transition-state theory on rev-vdW-DF2//r²SCAN+rVV10 gives the reaction Ru(tmm)(CO)3 → Ru(tmm)(CO)2* + CO (Ru(tmm)(CO)3 = tricarbonyl(trimethylenemethane)ruthenium) on SiO2(101) (α-cristobalite, OCH3 coverage 4.9 nm⁻²) (1.63 nm² cell, gas at 10 Pa) (remark: this method missed its lab check on sticking probabilities) a log10 of the net rate per site in s⁻¹, ignoring competing reactions (150 °C) of -18.3, a log10 of the net rate per site in s⁻¹, ignoring competing reactions (250 °C) of -14.9, a log10 of the net rate per site in s⁻¹, ignoring competing reactions (350 °C) of -12.5 and a log10 of the net rate per site in s⁻¹, ignoring competing reactions (450 °C) of -10.7. transition-state theory on rev-vdW-DF2//r²SCAN+rVV10 predicts that the reaction O-[C3H9Si]* + MoCl5 → O-MoCl4* + [C3H9Si]Cl at a full inhibitor layer of (dimethylamino)trimethylsilane (bound by SiMe3(NMe2) + H* → SiC3H9* + C2H7N; 3.4 per nm²) on Si(100)-(2×1) surface with one OH and one H per dimer and all OH groups aligned on one side of the row (1.18 nm² cell, gas at 10 Pa) (remark: not checked against measurements; an electron may have moved between the precursor and the surface; from a constrained structure, not a true saddle; the final products' energy is unknown; with estimated vibrations) has a log10 of the net rate per site in s⁻¹, ignoring competing reactions (250 °C) of -38.8, a log10 of the net rate per site in s⁻¹, ignoring competing reactions (400 °C) of -30.2 and a log10 of the net rate per site in s⁻¹, ignoring competing reactions (550 °C) of -24.7. transition-state theory on rev-vdW-DF2//r²SCAN+rVV10 predicts that the reaction Ru(tmm)(CO)3 → Ru(CO)3* + tmm* (Ru(tmm)(CO)3 = tricarbonyl(trimethylenemethane)ruthenium) on clean (110) facet of Cu (1.08 nm² cell, gas at 10 Pa) (remark: this method missed its lab check on sticking probabilities; a higher saddle may lie on the way; crowded by its periodic images; the adsorbed molecule has a nearly broken bond; the product can fall back, so it assumes a further step that takes 1 s) has a log10 of the net rate per site in s⁻¹, ignoring competing reactions (150 °C) of 4.0, a log10 of the net rate per site in s⁻¹, ignoring competing reactions (250 °C) of 3.7, a log10 of the net rate per site in s⁻¹, ignoring competing reactions (350 °C) of 3.3 and a log10 of the net rate per site in s⁻¹, ignoring competing reactions (450 °C) of 2.8. transition-state theory on optB88-vdW//r²SCAN+rVV10 gives MoOCl4 adsorbed on amorphous HfO2 surface with an OH density of 6.7 nm⁻² (1.19 nm² cell) (remark: not checked against measurements; includes a rearrangement of the surface; one patch of a glass that a learned potential made) a Arrhenius activation energy of molecular desorption (250 °C) of 1.88 eV, a log10 of the rate constant of molecular desorption in s⁻¹ (150 °C) of -4.6, a log10 of the rate constant of molecular desorption in s⁻¹ (250 °C) of -0.3, a log10 of the rate constant of molecular desorption in s⁻¹ (350 °C) of 2.6 and a log10 of the rate constant of molecular desorption in s⁻¹ (450 °C) of 4.6. rev-vdW-DF2//r²SCAN+rVV10 gives Si2Cl6 adsorbed on a full inhibitor layer of aniline (bound by aniline → C6H6N* + ½ H2; 2.7 per nm²), less one molecule per cell, on clean (110) facet of W (1.48 nm² cell) (remark: not checked against measurements) a molecular adsorption energy (negative if bound) of -0.70 eV. transition-state theory on optB88-vdW//r²SCAN+rVV10 predicts that bis(ethylcyclopentadienyl)ruthenium adsorbed on a full inhibitor layer of 1-hexene (bound by BuCHCH2 → C6H11* + ½ H2; 4.4 per nm²) on bare Ru(0001) (1.57 nm² cell, gas at 10 Pa) (remark: not checked against measurements; with estimated vibrations) has a log10 of the equilibrium fractional coverage by the intact molecule, ignoring reactions (250 °C) of -6.1. r²SCAN+rVV10 predicts that Mo(CO)6 adsorbed on bare TiN(100) (1.16 nm² cell) has a shortest distance from the molecule's C to the surface's Ti of 2.12 Å, a shortest distance from the molecule's O to the surface's Ti of 2.11 Å, an elongation of the molecule's most stretched Mo-C bond on adsorption of 9 % and a net Bader charge of the adsorbed molecule of -1.31 e. transition-state theory on r²SCAN+rVV10 predicts that the reaction [C4H7O]* + MoF6 → F* + [C4H7O]MoF5* at a full inhibitor layer of butanal (bound by butanal → C4H7O* + ½ H2; 5.9 per nm²), less one molecule per cell, on clean (110) facet of Mo (1.54 nm² cell, gas at 10 Pa) (remark: not checked against measurements; from a constrained structure, not a true saddle; the adsorbed precursor is ionized, so this holds only at about one per cell; the product can fall back, so it assumes a further step that takes 1 s; with estimated vibrations) has a log10 of the net rate per site in s⁻¹, ignoring competing reactions (250 °C) of -0.2, a log10 of the net rate per site in s⁻¹, ignoring competing reactions (400 °C) of -0.4 and a log10 of the net rate per site in s⁻¹, ignoring competing reactions (550 °C) of -2.0.